CuLa4O7 (C2/m)
functional: r2SCAN
near-Fermi-level density of states (DOS, window half-width ≈ 0.4 eV): 0.062 states/eV per atom

BiTi7 (I4/mmm), Ti-site Mn (Mn(Ti)) (next to 4 Bi and 8 Ti), 1 of 28 replaced
functional: r2SCAN
near-Fermi-level density of states (DOS, window half-width ≈ 0.4 eV): 1.073 states/eV per atom
spin polarization around the Fermi energy: -1.45 %
net spin magnetisation per cell: 8.889 μ_B
maximum local spin moment: 4.077 μ_B